Calculations on the neutral point defect V_{S} (site 2 of 5) in ordered Hg0.4Zn0.6S [Cm, #8] (30-atom cell, from the pure elements) with r²SCAN yield a defect formation enthalpy ΔHf of 4.08 eV.
Calculations on the neutral point defect V_{O} (next to 1 Nb) in NbPO5 [P4/nmm, #129] (28-atom cell, from the pure elements) with GGA-PBE (remark: doubtful: it includes the strain energy of another functional's geometry) yield a defect formation enthalpy ΔHf of 5.57 eV.
With GGA-PBE, we obtain for a neutral Sn vacancy (6-fold site) in spinel Sn3N4 [Fd-3m] (28-atom cell, Sn-rich) a defect formation enthalpy ΔHf of 7.09 eV.
Calculations on a neutral P vacancy in LaFe4P12 [Im-3] (34-atom cell, from the pure elements) with GGA-PBE (remark: doubtful: it includes the strain energy of another functional's geometry) yield a defect formation enthalpy ΔHf of 2.94 eV.
Calculations on the neutral point defect V_{N} in ordered In0.5Ga0.25Al0.25N [I-42m, #121] (32-atom cell, from the pure elements) with GGA-PBE yield a defect formation enthalpy ΔHf of 2.30 eV.
Calculations on the neutral point defect V_{Cr} in spinel CdCr2Se4 [Fd-3m, #227] (28-atom cell, from the pure elements) with LDA (remark: doubtful: it includes the strain energy of another functional's geometry) yield a defect formation enthalpy ΔHf of 2.85 eV.
Calculations on the neutral point defect In_{Cu} in AgCuIn4 [I422, #97] (24-atom cell, from the pure elements) with optB88-vdW (remark: doubtful: it includes the strain energy of another functional's geometry) yield a defect formation enthalpy ΔHf of 0.93 eV.
With GGA-PBEsol, we obtain for the neutral point defect V_{Ge} (site 6 of 7) in ordered Ge0.875Si0.125 [Pmn21, #31] (32-atom cell, Ge-rich) (remark: doubtful) a defect formation enthalpy ΔHf of 2.11 eV.